## bare bixbyite In2O3(111), C atom (bonded to 3 H and C) of intact adsorbed EtSH, coverage 0.56 per nm²
r²SCAN on r²SCAN+rVV10 geometries results
remark: at best metastable, as a reacted form is lower
Bader charge on C in the ground state: 0.00 e
QTAIM charge of C in the presence of the core hole, including the hole's charge: -1.10 e
adsorbate Bader electron gain in the core-hole state (overstates charge transfer): 0.14

## amorphous SiO2 with 4.1 OH per nm², C atom (in C2H8NSi; bonded to 2 H, N and C) of the adsorbed product of the step O-SiH2(NEt2)* → O-SiH2(NHEt)* + CH2=CH2 (earlier: SiH2(NEt2)2 binds at O-H and loses NEt2 as HNEt2), coverage 0.69 per nm²
r²SCAN on r²SCAN+rVV10 geometries results
remark: one small patch, and a learned potential made the glass; the surface is metastable, as it has a lower form; the product may have lower forms
Bader charge on C in the ground state: 0.31 e
QTAIM charge of C in the presence of the core hole, including the hole's charge: -0.77 e
adsorbate Bader electron gain in the core-hole state (overstates charge transfer): 0.09

## amorphous Si2N2O with 1.7 NH2, 3.4 OH and 3.4 NH per nm², C atom (bonded to H and 2 C) of intact adsorbed hexafluoroacetylacetone (enol), coverage 0.85 per nm²
r²SCAN on r²SCAN+rVV10 geometries results
remark: one small patch, and a learned potential made the glass; the surface is metastable, as it has a lower form; at best metastable, as a reacted form is lower
Bader charge on C in the ground state: 0.12 e
QTAIM charge of C in the presence of the core hole, including the hole's charge: -1.23 e
adsorbate Bader electron gain in the core-hole state (overstates charge transfer): 0.19

## (0001) face of wurtzite-structure ZnO after hydroxylation, carrying 5.6 OH bridges per nm², C atom (bonded to H, 2 C and Hf) of intact adsorbed HfCp(NMe2)3, coverage = 0.92/nm2
r²SCAN on r²SCAN+rVV10 geometries results
remark: the slab has an unscreened polarization field; partly dissociated, with a bond stretched by over 18%; a bond of the surface opens
Bader charge on C in the ground state: -0.30 e
QTAIM charge of C in the presence of the core hole, including the hole's charge: -1.32 e
adsorbate Bader electron gain in the core-hole state (overstates charge transfer): 0.14

## (OH + H)/Ge(100)-(2×1) (one pair per dimer, all OH on one side of the row), C atom (in C2H5Zn; bonded to 3 H and C) of the adsorbed product of the step O-H* + ZnEt2 → O-ZnEt* + C2H6, coverage = 0.78/nm2
r²SCAN on r²SCAN+rVV10 geometries results
remark: the product may have lower forms
Bader charge on C in the ground state: 0.04 e
QTAIM charge of C in the presence of the core hole, including the hole's charge: -1.11 e
adsorbate Bader electron gain in the core-hole state (overstates charge transfer): 0.11

## Ru(0001) with a quarter monolayer of atomic oxygen adsorbed at hcp hollows in a (2×2) arrangement, C atom (bonded to 3 H and Pt; C-Pt 2.12 Å) of intact adsorbed Pt(MeCp)Me3, coverage = 0.99/nm2
r²SCAN on r²SCAN+rVV10 geometries results
remark: partly dissociated, with a bond stretched by over 18%
Bader charge on C in the ground state: -0.17 e
QTAIM charge of C in the presence of the core hole, including the hole's charge: -1.05 e
adsorbate Bader electron gain in the core-hole state (overstates charge transfer): 0.89

## HfO$_2$($\bar{1}$11) (monoclinic, clean surface), C atom (in C2H6ClSi; bonded to 3 H and Si; one of 2 alike) of reacted SiMe2Cl2 (split into C2H6ClSi (on Hf and O) and Cl (on Hf)), coverage = 0.76/nm2
r²SCAN on r²SCAN+rVV10 geometries results
remark: other products may be lower
Bader charge on C in the ground state: -0.79 e
QTAIM charge of C in the presence of the core hole, including the hole's charge: -1.44 e
adsorbate Bader electron gain in the core-hole state (overstates charge transfer): 0.13
CLS_max − CLS_min for C 1s over like atoms (initial state): 0.11 eV

## clean rutile TiO$_2$(110), C atom (in C3H9Si; bonded to 3 H and Si; C-Si 1.88 Å) of reacted SiMe3Cl (split into C3H9Si (on O) and Cl (on Ti)), coverage = 0.87/nm2
r²SCAN on r²SCAN+rVV10 geometries results
remark: other products may be lower
Bader charge on C in the ground state: -0.67 e
QTAIM charge of C in the presence of the core hole, including the hole's charge: -1.38 e
adsorbate Bader electron gain in the core-hole state (overstates charge transfer): 0.10